First-principles data

Compound, Case, Theory, Remark, Result
Ga₂O₃ in the amorphous state, "Ga atom (bonded to 4 O at 1.81 to 1.90 Å), quenched structure 5, no defects", LAK on r²SCAN geometries, such values missed their lab check; a learned potential made the glass, C_Q(⁷¹Ga) -24.9 MHz
amorphous Ga-Zn-O with Ga:Zn = 2:1, "Ga atom (neighbours O at 1.82, 1.84 and 1.91 Å; H at 1.60 Å; nearest metal Ga at 2.68 Å; 1.6 Å from the defect) at an O vacancy with two H 3.4 and 5.8 Å away (charge +2; as one H on metal and a hydroxyl; the missing O was bonded to 2 Ga and 1 Zn; the metals nearest to the vacant site are Ga at 1.7 Å, Ga at 2.0 Å, Zn at 2.2 Å, Ga at 3.3 Å and Zn at 3.4 Å)", r2SCAN, such values missed their lab check; a learned potential made the glass; includes a lasting rearrangement of the glass, C_Q(⁷¹Ga) 20.7 MHz; electric field gradient asymmetry parameter 0.59
amorphous In-Ga-Zn oxide (In:Ga:Zn = 2:3:1), "Ga atom (bonded to 4 O; 3.45 Å from the defect) at an O vacancy holding one H (charge +1; as H on metal; the missing O was bonded to 1 In, 1 Ga and 1 Zn; nearest metals In at 1.7 Å, Zn at 2.1 Å, Ga at 2.4 Å, In at 3.2 Å and In at 3.4 Å)", r2SCAN, such values missed their lab check; a learned potential made the glass; includes a lasting rearrangement of the glass, C_Q(⁷¹Ga) -14.0 MHz; electric field gradient asymmetry parameter 0.77
amorphous In-Ga-O with In:Ga = 1:5, "Ga atom (bonded to 4 O; 3.96 Å from the defect) at an O vacancy (charge 0; the missing O was bonded to 1 In and 2 Ga; nearest metals Ga at 1.3 Å, Ga at 1.4 Å, In at 2.6 Å, Ga at 3.3 Å and In at 3.7 Å)", LAK on r²SCAN geometries, "such values missed their lab check; a learned potential made the glass; the sign means little, as η is near 1", C_Q(⁷¹Ga) 15.5 MHz
a-InGaZnO (In:Ga:Zn = 1:4:1), "Ga atom (bonded to 4 O; 3.92 Å from the defect) at an O vacancy holding one H (charge +1; as H on metal; the missing O was bonded to 2 Ga and 1 Zn; nearest metals Ga at 1.9 Å, Ga at 1.9 Å, Zn at 2.3 Å, Zn at 3.6 Å and Zn at 3.7 Å)", HSE06 on r²SCAN geometries, "such values missed their lab check; a learned potential made the glass; the sign means little, as η is near 1", C_Q(⁷¹Ga) -25.9 MHz
a-InGaZnO₄ model prepared by cooling at 3 K/ps, "Ga atom (bonded to 4 O; 2.32 Å from the defect) at an O vacancy holding two H (charge 0; as two H on metals; the missing O was bonded to 2 In and 2 Zn; nearest metals In at 2.0 Å, Zn at 2.0 Å, Zn at 2.2 Å, In at 2.7 Å and Ga at 3.3 Å)", LAK on r²SCAN geometries, such values missed their lab check; a learned potential made the glass, C_Q(⁷¹Ga) -13.9 MHz
amorphous Ga-Zn-O with Ga:Zn = 5:1, "Ga atom (bonded to 5 O; to 4 O without the defect; 2.45 Å from the defect) at interstitial H (charge +1; as a hydroxyl; nearest metals Ga at 2.4 Å, Ga at 2.4 Å, Ga at 2.5 Å, Ga at 2.9 Å and Zn at 3.1 Å)", HSE06 on r²SCAN geometries, such values missed their lab check; a learned potential made the glass, C_Q(⁷¹Ga) 19.5 MHz
a-InGaZnO (In:Ga:Zn = 3:1:1), "Ga atom (bonded to 4 O; 2.91 Å from the defect) at an O vacancy holding one H (charge -1; as H on metal; the missing O was bonded to 2 In and 1 Ga; nearest metals In at 2.0 Å, Ga at 2.2 Å, In at 2.3 Å, In at 3.4 Å and Ga at 3.6 Å)", HSE06 on r²SCAN geometries, "such values missed their lab check; a learned potential made the glass; metals trap two of the electrons, and in HSE06 such forms are almost never as stable as charge +1", C_Q(⁷¹Ga) -14.8 MHz
amorphous Ga-Zn oxide (Ga:Zn = 1:2), "Ga atom (bonded to 4 O; 3.11 Å from the defect) at an O vacancy holding one H (charge -1; as H on metal; the missing O was bonded to 4 Zn; nearest metals Zn at 1.8 Å, Zn at 1.8 Å, Zn at 2.0 Å, Zn at 2.2 Å and Ga at 3.1 Å)", r2SCAN, "such values missed their lab check; a learned potential made the glass; it may ionize in a larger cell; metals trap two of the electrons, and in HSE06 such forms are almost never as stable as charge +1", C_Q(⁷¹Ga) 10.8 MHz; electric field gradient asymmetry parameter 0.28
amorphous In-Ga-Zn oxide (In:Ga:Zn = 2:1:2), "Ga atom (bonded to 5 O; 3.99 Å from the defect) at an O vacancy holding one H (charge +1; as H on metal; the missing O was bonded to 1 In and 3 Zn; nearest metals Zn at 1.9 Å, Zn at 2.3 Å, Zn at 2.5 Å, In at 2.8 Å and Zn at 3.8 Å)", HSE06 on r²SCAN geometries, "such values missed their lab check; a learned potential made the glass; the sign means little, as η is near 1", C_Q(⁷¹Ga) 16.6 MHz
amorphous In-Ga-Zn oxide (In:Ga:Zn = 1:2:1), "Ga atom (bonded to 4 O at 1.82 to 1.85 Å) (the lower in coupling of 2 such), defect-free, quenched sample 6", LAK on r²SCAN geometries, such values missed their lab check; a learned potential made the glass, C_Q(⁷¹Ga) 11.0 MHz
amorphous In-Ga-O with In:Ga = 2:1, "Ga atom (bonded to 4 O; 2.08 Å from the defect) at an O vacancy (charge +2; the missing O was bonded to 2 In and 2 Ga; nearest metals In at 1.8 Å, Ga at 2.1 Å, In at 2.2 Å, Ga at 2.6 Å and Ga at 3.4 Å)", r2SCAN, "such values missed their lab check; a learned potential made the glass; includes a lasting rearrangement of the glass; the sign means little, as η is near 1", C_Q(⁷¹Ga) 21.2 MHz; electric field gradient asymmetry parameter 0.92